Computed values

HSE06 predicts that NaRb2Se4V [Fddd] has a theoretical band gap of 2.2 eV.
HSE06 gives cubic antiperovskite Sr3GeO [Pm-3m] a theoretical band gap of 0.2 eV.
r²SCAN+U predicts that MoO2 (molybdenum dioxide) [I4_1/amd] has an energy of formation of -1.9 eV per atom. When MoO2 (P21/c) is measured, the formation enthalpy is -588.9 kJ/mol (298 K).
r²SCAN+rVV10 predicts that Be8Hf3Na4 [R-3m] has a net moment of 0.0 μB per atom.
HSEsol predicts that Ag7As16BeIn23MgSe16 [P-42m] has a theoretical band gap of 0.6 eV.
r²SCAN+rVV10 predicts that the (011) facet of As6Hg7MoOP6 [P1] (remark: perhaps lowered by a distortion) has a surface energy of 0.4 J/m².
r2SCAN predicts that the (010) facet of Bi2Pd [Pnnm] has a surface energy of 0.6 J/m².
r2SCAN gives Li7AgGa8Te16 [P-4] a volume of 30 Å³ per atom.